DFT results

Calculations on Tl2ReF7 [C2/c, monoclinic] with DFT-r2SCAN yield an average Bader charge of Tl of 0.92 e, an average Bader charge of Re of 2.90 e and an average Bader charge of F of -0.68 e.